Calculated properties

With DFT (PBEsol), we obtain for AlB2-type VB2 (P6/mmm) (+1.5% uniaxial strain along [0001]) a lowest zone-centre optic mode frequency (negative when imaginary) of 476.6 cm⁻¹.
Calculations on Mg2Sb2O7 (C2/m) with HSEsol yield a lowest zone-centre optic mode frequency (negative when imaginary) of 74.97 cm⁻¹.
Calculations on AlInBeTeSe3 (P1) with r2SCAN+D3(BJ)-ATM yield a lowest zone-centre optic mode frequency (negative when imaginary) of 69.72 cm⁻¹, an average high-frequency dielectric constant of 6.579 and an isotropically averaged refractive index n(λ → ∞) of 2.565.
Calculations on chalcopyrite CuInS2 (I-42d) (-3% biaxial strain in the (100) plane, other dimensions held) with DFT (r2SCAN) yield a lowest zone-centre optic mode frequency (negative when imaginary) of 64.34 cm⁻¹.
Calculations on CuAlRu2 (R-3m) (same cell size and shape as Ru2NiCu) with PET-OMat-S (machine-learned potential) yield a lowest zone-centre optic mode frequency (negative when imaginary) of 80.93 cm⁻¹.
Calculations on NbRu2Al (Fm-3m) with DFT (LDA) yield a lowest zone-centre optic mode frequency (negative when imaginary) of 206.2 cm⁻¹.
Calculations on AlCsSbH (R3m) (same cell size and shape as RbAlSbH) with DFT (PBEsol) yield a lowest zone-centre optic mode frequency (negative when imaginary) of 73.49 cm⁻¹.
Calculations on GaZn2NO2 (Cmc2_1) with DFT (r2SCAN) yield a lowest zone-centre optic mode frequency (negative when imaginary) of 106.4 cm⁻¹.
Calculations on Heusler VGaFe2 (ε_biax = -1.5% in the (001) plane) with DFT (PBEsol) yield a lowest zone-centre optic mode frequency (negative when imaginary) of 211.5 cm⁻¹.
Calculations on Ti2PtPdGa2 (P-6m2) (at 12 GPa) with hybrid DFT (HSE06) yield a lowest zone-centre optic mode frequency (negative when imaginary) of 60.34 cm⁻¹.
Calculations on Zn3Cd3S4Te2 (P3m1) with DFT (PBEsol) yield a lowest zone-centre optic mode frequency (negative when imaginary) of 23.17 cm⁻¹, an average κL at 300 K of 6.044 W/m·K, a lattice thermal conductivity κ⊥ (normal to c) at 300 K of 6.832 W/m·K and a mean κ_lat of the monoisotopic crystal at T = 300 K of 6.231 W/m·K.
With MACE-MPA-0 (machine-learned potential), we obtain for ordered Ga0.625In0.375Sb (P3m1) a lowest zone-centre optic mode frequency (negative when imaginary) of 20.32 cm⁻¹.
With PET-OMAD-S (machine-learned potential), we obtain for Hf2TaC2N (I4mm) a lowest zone-centre optic mode frequency (negative when imaginary) of 121.9 cm⁻¹.
Calculations on BiMgPbH (P4/nmm) with SevenNet-l3i5 (machine-learned potential) yield a lowest zone-centre optic mode frequency (negative when imaginary) of -594.6 cm⁻¹.
With hybrid DFT (HSE06), we obtain for MgCd2Zn2S5 (Imm2) (+0.5% biaxial strain in the (001) plane) a lowest zone-centre optic mode frequency (negative when imaginary) of 47.60 cm⁻¹.
Calculations on ordered Ba2Si0.5Ge0.5S2Se2 (Pm) (uniaxial strain ε = -1.5% along [010]) with DFT (r2SCAN) yield a lowest zone-centre optic mode frequency (negative when imaginary) of 49.67 cm⁻¹, an average high-frequency dielectric constant of 4.842 and an isotropically averaged refractive index n(λ → ∞) of 2.200.
Calculations on Al3In4P6As (Cm) with DFT (PBEsol) yield a lowest zone-centre optic mode frequency (negative when imaginary) of 55.91 cm⁻¹, an average high-frequency dielectric constant of 10.02 and an isotropically averaged refractive index n(λ → ∞) of 3.165.
With DFT (PBEsol), we obtain for Mn5Si (Cmmm) a lowest zone-centre optic mode frequency (negative when imaginary) of 120.3 cm⁻¹.
With PET-OMAD-S (machine-learned potential), we obtain for ordered Cd0.75Hg0.25Se0.25Te0.75 (R3m) a lowest zone-centre optic mode frequency (negative when imaginary) of 19.29 cm⁻¹.
Calculations on CuAg2Co (P4/mmm) with HSE12s (remark: doubtful) yield a lowest zone-centre optic mode frequency (negative when imaginary) of 82.23 cm⁻¹.
Calculations on InAl3P3Sb (P3m1) with DFT (LDA) yield a lowest zone-centre optic mode frequency (negative when imaginary) of 47.13 cm⁻¹.
Calculations on NaRhSe2 (P-3m1) with PET-OMat-S (machine-learned potential) yield a lowest zone-centre optic mode frequency (negative when imaginary) of 110.6 cm⁻¹, an average κL at 300 K of 6.630 W/m·K, a lattice thermal conductivity κ⊥ (normal to c) at 300 K of 9.114 W/m·K, a c-axis κ_lat at 300 K of 1.663 W/m·K and a mean κ_lat of the monoisotopic crystal at T = 300 K of 6.758 W/m·K.
Calculations on VZrI6 (P-31m) with rVV10 (remark: not the ground state) yield a lowest zone-centre optic mode frequency (negative when imaginary) of 42.49 cm⁻¹.
With DFT (r2SCAN), we obtain for Mg2BaSeS2 (Immm) (uniaxial strain ε = -3% along [001]) a lowest zone-centre optic mode frequency (negative when imaginary) of 52.79 cm⁻¹, an average high-frequency dielectric constant of 4.842 and an isotropically averaged refractive index n(λ → ∞) of 2.200.